Simulation summary

At the r2SCAN+rVV10 level, ordered CdAs1.5P0.5 [C2, #5] shows an atomic volume of 24.1 Å³/atom.
According to DFT-r2SCAN, Nb2CH2 [Fdd2, #43] has an atomic volume of 9.3 Å³/atom.